Task: estimate the TASK result for N on Si's site near the interface of SiO2 on Si0.75Ge0.25(001) strained to Si (in the Si0.75Ge0.25, 8.1 Å away from interface 1) (remark: one site in one model; one charge is only metastable; the same calculation in HSE06 missed its lab check).
Answer: Fermi level position above the Si0.75Ge0.25 VBM where the stable charge state changes between +1 and 0 -0.24 eV